According to HISS+SOC, the K₂PdS₂ (010) surface (space group No. 36) (17.2 Å slab) has an electron affinity of 2.28 eV.